DFT results

DFT-r2SCAN predicts that TaCo$_2$Zn (#225) has a formation energy per atom of -0.2 eV per atom.
DFT-r2SCAN predicts that Y$_2$HfSi (#8) has a formation energy per atom of -0.5 eV per atom.
r2SCAN+rVV10 predicts that CuMnOSe (#1) has a formation energy per atom of -1.1 eV per atom.
DFT-r2SCAN predicts that Li4Ti5Sb2Te5 (R-3m) has a formation energy per atom of -0.8 eV per atom.
DFT-r2SCAN gives Ca$_3$Sc (#149) (no spin) a formation energy per atom of 0.0 eV per atom.
DFT-r2SCAN gives ZnSc$_2$Se$_4$ (#227) a formation energy per atom of -1.6 eV per atom.
r2SCAN+rVV10 predicts that Ca3RhBi3 (P21/m) has a formation energy per atom of -0.8 eV per atom.
DFT-r2SCAN gives Co$_5$Ir$_2$Ga (#65) a formation energy per atom of 0.0 eV per atom.
DFT-r2SCAN predicts that LiCu5Al6Te12 (C2) has a formation energy per atom of -0.5 eV per atom.
DFT-HSE06 gives Al$_3$V$_2$O$_8$ (#4) a formation energy per atom of -2.9 eV per atom.
r2SCAN+rVV10 gives NiIn2Sb3 (I4cm) a formation energy per atom of 0.1 eV per atom.
r2SCAN+U gives MgMnScO$_4$ (#8) a formation energy per atom of -3.0 eV per atom.
DFT-r2SCAN gives FeNi$_2$ (#65) a formation energy per atom of -0.1 eV per atom.
DFT-r2SCAN predicts that CsK$_4$BaMg$_8$Ga$_8$(NO)F$_{48}$·2H$_2$O (#1) has a formation energy per atom of -3.1 eV per atom.
DFT-r2SCAN predicts that HoTi3Sn (I4/mmm) has a formation energy per atom of -0.4 eV per atom.
r2SCAN+rVV10 predicts that Cu4(SO4)Te (P1) has a formation energy per atom of -0.7 eV per atom.